Calculated properties

We ran DFT-PBEsol on YPtGe (yttrium platinum germanide) in Imm2 and found that its volume is 19.0 Å³ per atom.
When SbAs3S6 in P1 is calculated with r²SCAN+D4, the net magnetic moment is 0.00 μB per atom.